Calculated properties

Calculations on a two-dimensional crystal of ZrHf₂Se₂S₃Te with PET-MAD-S 1.6 (machine-learned potential) yield an enthalpy of mixing from the two-dimensional end members Hf₂ZrS₅Te and Hf₂ZrSe₅Te of the same structure type of 1.079 meV per atom.